crystal & system & method & remark & result \\
\hline
amorphous In2O3 & O atom (bonded to 4 In at 2.10 to 2.27 Å), defect-free, quenched sample 2 & r2SCAN with semicore states & such values missed their lab check; a learned potential made the glass & quadrupole coupling C_Q of ¹⁷O 1.54 MHz \\
amorphous multicomponent oxide with In, Ga and Zn cations in a mole ratio of 1:1:2 & O atom (bonded to 2 In, 1 Ga and 1 Zn at 1.85 to 2.30 Å), undefected host, quenched structure no. 2 & LAK on r2SCAN geometries & such values missed their lab check; a learned potential made the glass & quadrupole coupling C_Q of ¹⁷O -2.37 MHz \\
InGaZnO4 (amorphous, low density, 5.53 g/cm³) & O atom (bonded to 1 In, 1 Ga and 1 Zn; 3.79 Å from the defect) at an O vacancy holding one H (charge +1; as H on metal; the missing O was bonded to 1 In, 1 Ga and 1 Zn; nearest metals Zn at 1.9 Å, In at 2.1 Å, Ga at 2.7 Å, Zn at 3.4 Å and Zn at 3.4 Å) & r²SCAN & such values missed their lab check; a learned potential made the glass; includes a lasting rearrangement of the glass; the sign means little, as η is near 1 & quadrupole coupling C_Q of ¹⁷O 4.43 MHz; field-gradient asymmetry η 1 \\
amorphous In-Zn-O with In:Zn = 2:1 & O atom (bonded to 2 In and 2 Zn; 3.98 Å from the defect) at an O vacancy holding two H (charge +2; as one H on metal and a hydroxyl; the missing O was bonded to 2 In and 2 Zn; nearest metals In at 2.0 Å, Zn at 2.1 Å, In at 2.7 Å, Zn at 3.3 Å and Zn at 3.4 Å) & HSE06 on r2SCAN geometries & such values missed their lab check; a learned potential made the glass & quadrupole coupling C_Q of ¹⁷O 1.97 MHz \\
amorphous In-Zn-O with In:Zn = 1:1 & O atom (bonded to 1 In and 3 Zn at 1.95 to 2.42 Å), undefected host, quenched structure no. 4 & HSE06 on r2SCAN geometries & such values missed their lab check; a learned potential made the glass; the sign means little, as η is near 1 & quadrupole coupling C_Q of ¹⁷O 4.11 MHz \\
amorphous multicomponent oxide with In, Ga and Zn cations in a mole ratio of 2:2:1 & O atom (bonded to 1 In, 1 Ga and 1 Zn; 3.25 Å from the defect) at interstitial H (charge -1; as a hydroxyl; nearest metals In at 2.6 Å, In at 2.6 Å, In at 2.7 Å, Ga at 2.8 Å and In at 2.8 Å) & r²SCAN & such values missed their lab check; a learned potential made the glass; it may ionize in a larger cell; metals trap two of the electrons, and in HSE06 such forms are almost never as stable as charge +1 & quadrupole coupling C_Q of ¹⁷O 4.06 MHz; field-gradient asymmetry η 0.27 \\
amorphous In-Zn-O with In:Zn = 1:3 & O atom (bonded to 1 In and 3 Zn; 3.91 Å from the defect) at an O vacancy (charge +2; the missing O was bonded to 1 In and 3 Zn; nearest metals Zn at 2.0 Å, Zn at 2.3 Å, In at 2.6 Å, Zn at 2.7 Å and Zn at 3.3 Å) & HSE06 on r2SCAN geometries & such values missed their lab check; a learned potential made the glass & quadrupole coupling C_Q of ¹⁷O 0.90 MHz \\
amorphous In-Ga-Zn oxide (In:Ga:Zn = 2:1:1) & O atom (bonded to 3 In and 1 Ga; 2.61 Å from the defect) at interstitial H (charge -1; as H on metal; nearest metals In at 1.8 Å, In at 1.9 Å, Ga at 2.8 Å, In at 3.4 Å and Ga at 3.5 Å) & HSE06 on r2SCAN geometries & such values missed their lab check; a learned potential made the glass; usually not the lowest form at this charge; the sign means little, as η is near 1 & quadrupole coupling C_Q of ¹⁷O 1.69 MHz \\
amorphous multicomponent oxide with In, Ga and Zn cations in a mole ratio of 1:3:2 & O atom (bonded to 1 In, 1 Ga and 1 Zn; 2.96 Å from the defect) at an O vacancy (charge +2; the missing O was bonded to 2 In, 1 Ga and 1 Zn; nearest metals Ga at 2.1 Å, In at 2.3 Å, Zn at 2.5 Å, In at 2.7 Å and Ga at 3.6 Å) & r²SCAN & such values missed their lab check; a learned potential made the glass; includes a lasting rearrangement of the glass & quadrupole coupling C_Q of ¹⁷O 4.24 MHz; field-gradient asymmetry η 0.47 \\
amorphous Ga-Zn oxide (Ga:Zn = 1:2) & O atom (bonded to 1 Ga and 3 Zn; 3.38 Å from the defect) at interstitial H (charge -1; as a hydroxyl; nearest metals Ga at 2.3 Å, Zn at 2.3 Å, Zn at 2.4 Å, Zn at 2.6 Å and Zn at 2.7 Å) & LAK on r2SCAN geometries & such values missed their lab check; a learned potential made the glass; metals trap two of the electrons, and in HSE06 such forms are almost never as stable as charge +1; includes a lasting rearrangement of the glass & quadrupole coupling C_Q of ¹⁷O 1.89 MHz \\
amorphous multicomponent oxide with In, Ga and Zn cations in a mole ratio of 4:2:3 & O atom (bonded to 1 In and 2 Zn; 3.96 Å from the defect) at an O vacancy (charge 0; the missing O was bonded to 1 In, 1 Ga and 1 Zn; nearest metals Ga at 1.6 Å, Zn at 1.7 Å, In at 2.3 Å, In at 3.0 Å and Zn at 3.1 Å) & r²SCAN & such values missed their lab check; a learned potential made the glass & quadrupole coupling C_Q of ¹⁷O -3.24 MHz; field-gradient asymmetry η 0.87 \\
amorphous multicomponent oxide with In, Ga and Zn cations in a mole ratio of 3:2:1 & O atom (bonded to 3 Ga; 2.23 Å from the defect) at an O vacancy holding one H (charge -1; as H on metal; the missing O was bonded to 2 In and 2 Ga; nearest metals Ga at 2.0 Å, In at 2.1 Å, In at 2.2 Å, Ga at 2.2 Å and In at 3.5 Å) & LAK on r2SCAN geometries & such values missed their lab check; a learned potential made the glass; metals trap two of the electrons, and in HSE06 such forms are almost never as stable as charge +1 & quadrupole coupling C_Q of ¹⁷O 5.17 MHz \\
amorphous In-Ga-Zn oxide (In:Ga:Zn = 4:1:1) & O atom (bonded to 3 In at 2.08 to 2.13 Å), defect-free, quenched sample 3 & HSE06 on r2SCAN geometries & such values missed their lab check; a learned potential made the glass & quadrupole coupling C_Q of ¹⁷O 5.68 MHz \\
amorphous multicomponent oxide with In, Ga and Zn cations in a mole ratio of 2:3:1 & O atom (bonded to 3 In and 1 Zn; 2.71 Å from the defect) at an O vacancy holding one H (charge -1; as H on metal; the missing O was bonded to 2 In, 1 Ga and 1 Zn; nearest metals In at 1.5 Å, In at 1.8 Å, In at 2.6 Å, In at 2.8 Å and Ga at 3.4 Å) & r²SCAN & such values missed their lab check; a learned potential made the glass; metals trap two of the electrons, and in HSE06 such forms are almost never as stable as charge +1 & quadrupole coupling C_Q of ¹⁷O -2.38 MHz; field-gradient asymmetry η 0.17 \\
amorphous multicomponent oxide with In, Ga and Zn cations in a mole ratio of 1:2:1 & O atom (bonded to 3 Ga; 3.56 Å from the defect) at interstitial H (charge -1; as H on metal; nearest metals Ga at 1.6 Å, Zn at 2.1 Å, Ga at 2.7 Å, Ga at 3.1 Å and Ga at 3.2 Å) & r²SCAN & such values missed their lab check; a learned potential made the glass; usually not the lowest form at this charge; includes a lasting rearrangement of the glass & quadrupole coupling C_Q of ¹⁷O 5.33 MHz; field-gradient asymmetry η 0.59 \\
amorphous multicomponent oxide with In, Ga and Zn cations in a mole ratio of 3:1:2 & O atom (neighbours Ga at 1.87 Å (which has 3 O), In at 2.06 Å (5 O), In at 2.15 Å (6 O); 3.54 Å from the defect) at an O vacancy holding one H (charge -1; as H on metal; the missing O was bonded to 2 In, 1 Ga and 1 Zn; nearest metals Ga at 1.9 Å, Zn at 1.9 Å, In at 2.1 Å, In at 2.3 Å and In at 3.7 Å) & LAK on r2SCAN geometries & such values missed their lab check; a learned potential made the glass; metals trap two of the electrons, and in HSE06 such forms are almost never as stable as charge +1 & quadrupole coupling C_Q of ¹⁷O 5.01 MHz; field-gradient asymmetry η 0.37 \\